Calculated properties

| formula | symmetry | method | result |
|---|---|---|---|
| ordered GeS1.5Te0.5 | #156 | r²SCAN+rVV10 | lowest q = 0 optical phonon frequency ν_opt (minus sign if imaginary) 25.81 cm-1 |
| MgScAu2 | Fm-3m | rSCAN | average volume per atom 18.4 Å³ per atom |